clean monoclinic HfO2(001) surface, surface Hf atom (bonded to 6 O; 0.8 Å below the adsorbate-free surface's top heavy atom) beside intact adsorbed H2O2, surface coverage 0.95 nm⁻² / r²SCAN on r²SCAN+rVV10 geometries (remark: the surface is metastable, as it has a lower form; at best metastable, as a reacted form is lower; a bond of the surface opens) / Q_Bader of Hf (ground state) 2.65 e / Bader charge on core-ionised Hf, counting the hole's positive charge 2.79 e
hydroxylated wurtzite ZnO(10-10), with 3.0 terminal OH, 3.0 bridging OH and 3.0 H2O per nm², Hf atom (in C9H24HfN3; bonded to 3 N, and to 2 O of the surface) of the adsorbed product of the step O-H* + Hf(NEtMe)4 → O-Hf(NEtMe)3* + HNEtMe, coverage 0.75 per nm² / r²SCAN on r²SCAN+rVV10 geometries (remark: the product may have lower forms) / Q_Bader of Hf (ground state) 2.44 e / Bader charge on core-ionised Hf, counting the hole's positive charge 2.46 e / increase in the adsorbate's Bader electron population with the core hole (an overestimate of the charge transfer) 0.23